Simulation summary

Crystal	System	Theory	Remark	Segregation energy ΔE_seg from a bulk Rh substitutional site (negative if bound) [eV]
Sn at the Σ5 symmetric tilt grain boundary on the (210) plane with [001] tilt axis in fcc Rh	substituting on the most compressed Rh site, one solute atom per 0.81 nm²	r2SCAN	this method missed its lab check	-0.13